First-principles data

| Formula | Symmetry | System | Theory | Remark | Result |
|---|---|---|---|---|---|
| Mn3Co4Si | I4/mmm | - | r²SCAN | - | middle principal plasma frequency normalised by the highest 0.96; planar-surface αs 47 %; daylight transmittance at a film thickness of 10 nm 22 %; plasmonic FOM (−Re ε/Im ε) at 633 nm 0.00; reflectivity R(λ = 633 nm) 41 %; polarised reflectance contrast ΔR at 633 nm 0 points |
| orthorhombic Mg3CrN4 | Pmn2_1, No. 31 | - | r²SCAN | - | G 60 GPa; modulus of elasticity 156 GPa |
| orthorhombic NaErTi2O6 | Pmn2_1, No. 31 | (010)-oriented surface | r2SCAN+rVV10 | 4f levels left out | ionisation energy 6.97 eV |
| Mg6Sn2Ge | P-3m1 | (01-11) surface | r²SCAN | - | surface energy σ 0.53 J/m2 |
| Na2Pb(BO3)2 | R-3 | - | HSE06, with r2SCAN's spin-orbit correction | - | theoretical bandgap of the photodiode absorber 3.19 eV |
| C49 HfGe2 | - | - | the Boltzmann equation for a metal (r2SCAN, scaled by Ziman's formula, with PBEsol's spin-orbit correction) | - | ρph(77 K) from Ziman's formula (r2SCAN, with any SOC correction) 4.54 μΩ cm |
| alpha-Cu(IO3)2 | - | - | r2SCAN+U | - | fraction of the positive contribution to thermal expansion canceled by modes with negative Grüneisen parameters at 300 K (r2SCAN+U) 2 %; Young's modulus × (r2SCAN+U average linear CTE at 300 K)² 29.2 J/(m³ K²) |
| CuGaGeS4 | I-4 | - | r²SCAN | - | wavenumber of the strongest IR band 314 cm-1; integrated intensity of the strongest infrared band 728 km/mol per formula unit; volume-normalised total infrared band strength 12.78 km/mol per Å³; IR intensity ratio I_max/ΣI 41 %; highest zone-centre vibrational wavenumber excluding the longitudinal-optical (LO) shift 396 cm-1 |
| monoclinic LiGe3SbTe5 | Cm, No. 8 | temperature: 300 | Boltzmann equation in PET-MAD, on a structure that the potential relaxed and DFT didn't | - | relative weight of the Wigner coherence term in κ_lat at 300 K (BTE with an ML interatomic potential) 24.77 %; relative contribution of four-phonon processes to the scattering of heat-carrying modes at 300 K, from the Boltzmann transport equation with a machine-learned potential 15.5 %; phonon mean-free-path at a normalised accumulated thermal conductivity of 0.5 at 300 K (Peierls–Boltzmann equation, ML interatomic potential) 9.0 nm; 300 K lattice thermal conductivity (LTC) along a from the Peierls–Boltzmann equation using a machine-learned potential 0.57 W/mK; MLIP-based phonon thermal conductivity in the b direction at 300 K from Boltzmann transport theory 1.23 W/mK; c-axis phonon thermal conductivity κph at T = 300 K (Boltzmann transport equation, MLFF) 0.76 W/mK |
| monoclinic LiGd2RuO6 | P2_1/c, No. 14 | - | r²SCAN | - | average volume per atom 11.5 Å^3/atom |
| orthorhombic MgMo2O5 | Cmcm, No. 63 | - | r2SCAN+U | without scattering by spins | lattice thermal conductivity along the a axis at 300 K from the Boltzmann transport equation with r2SCAN+U 7.71 W/mK; κ_lat,b (300 K, BTE, r²SCAN+U) 6.06 W/mK; r²SCAN+U Boltzmann transport lattice thermal conductivity κ_lat along [001] at 300 K 6.76 W/mK; lattice thermal conductivity along the most conductive direction at 300 K (BTE, r2SCAN+U) 7.71 W/mK; average κL at 300 K without isotope scattering (r2SCAN+U, phonon BTE) 6.91 W/mK |
| monoclinic NaLiZn3O4 | Cm, No. 8 | - | TASK | - | theoretical electronic band gap 2.95 eV |